Computed values

NbGa2Al (I-4m2) | HSE06 hybrid DFT | computed E_gap: 0.00 eV
Pt2FeIn (P4/mmm) | r2SCAN meta-GGA | theoretical density: 14.67 g/cm³ | decomposition energy ΔE_d (compound minus competing phases): 123 meV/atom | atomization energy per atom: 4.97 eV per atom | N(E_F): 0.60 per eV per atom
In2Se7 (P212121) | r2SCAN+rVV10 | E_f: -0.31 eV per atom
CuHgBeAlTe4 (P2221), (010) surface plane | r2SCAN+rVV10 (remark: may be polar) | γ_surf: 0.80 J/m²
K2NaSrCaY3Mn4O16 (P-1) | r2SCAN meta-GGA | volume per atom: 12.2 Å³/atom
CuBe2AlS4 (Pmn21) | r2SCAN meta-GGA | interband spacing to the next-higher band at the electron band edge: 0.10 eV | smallest energy separation to the next band among states near the valence band maximum: 0.05 eV | lowest hole effective mass in any crystal direction: 0.73 m₀ | largest principal effective mass of holes: 9.89 m₀ | energy separation between the VBM and the opposite-spin valence band edge: 0.00 eV | splitting between the top two valence bands at the VBM: 0.10 eV
ordered NaBa1.5Sr1.5CaB3N6 (R-3m) | HSE06 hybrid DFT | computed minimum direct band gap: 3.31 eV | computed E_g (with SOC): 3.29 eV | theoretical density: 3.83 g/cm³ | decomposition energy ΔE_d (compound minus competing phases): 17 meV/atom
Sr13Nd3Al8Ta8O48 (P1) | r2SCAN meta-GGA (remark: 4f moments left out; the magnetic order is undecided) | maximum magnetic moment on an individual atom: 0.30 Bohr magnetons | saturation magnetic polarisation J_s: 0.00 T | magnetic energy difference ΔE = E_other − E_FM (lowest-energy other order): -4 meV per magnetic atom